compound; symmetry; system; method; result
β-TeO₃; -; -; an optimally tuned hybrid (PBE-based, with a spin-orbit correction); computed band gap indirectness (E_dir − Eg) from the optimally tuned hybrid 0.01 eV
hexagonal MgVB₄; P6/mmm; -; DFT (PBEsol); magnetic moment 0.00 Bohr magnetons per atom
orthorhombic Th₅Ge₄As; Immm; -; r2SCAN meta-GGA; "shear modulus 53 GPa; Young's modulus E 135 GPa"
triclinic BaBS₃; P1; -; HSE06, on the structure from r²SCAN+rVV10; HSE06 electronic dielectric constant 4.25
CuMnGaS3; I-42d; -; HSE06 hybrid DFT; computed minimum vertical gap between the valence and conduction bands 2.57 eV
orthorhombic ZnGeAsP; I2₁2₁2₁; temperature: 300, mass of: P, mass: 74.9; Boltzmann equation in r²SCAN, with P's mass set to 74.9; "share of κ_lat due to interband phonon tunnelling at room temperature (r2SCAN, Boltzmann equation, mass substitution on one element) 0.71 %; relative weight of four-phonon processes in the scattering of heat-conducting phonons at room temperature after changing the mass of one atomic species (r2SCAN Boltzmann transport) 7.3 %; phonon mean free path at 50% cumulative lattice thermal conductivity at room temperature (BTE, r2SCAN, one element's mass changed) 215.5 nm; a-axis lattice thermal conductivity κ_lat at room temperature with mass substitution on one element (r2SCAN, phonon BTE) 21.67 W/m-K; κL along b at room temperature (r2SCAN, phonon BTE, modified mass for one element) 22.78 W/m-K; c-axis lattice thermal conductivity at room temperature from the Boltzmann transport equation in r2SCAN with the atomic mass of one element altered 23.06 W/m-K"
monoclinic Ba₂(O₂)F₂; C2/m; -; r2SCAN meta-GGA; formation energy -3.12 eV atom⁻¹
Mg2In2Se5; P-3m1; -; r²SCAN+rVV10; "shear modulus 18 GPa; Young's modulus E 46 GPa"
MgHgTe2; I-42d; -; r2SCAN meta-GGA; formation energy -0.62 eV atom⁻¹
tetragonal MgAlSn; I4/mmm; -; r2SCAN meta-GGA; mean atomic volume 22.0 Å3/atom
tetragonal Rh₅Pt₄; I4/mmm; (211)-oriented surface; r2SCAN meta-GGA; work function 4.92 eV
orthorhombic YCoNi; Imma; -; r2SCAN meta-GGA; mean atomic volume 15.3 Å3/atom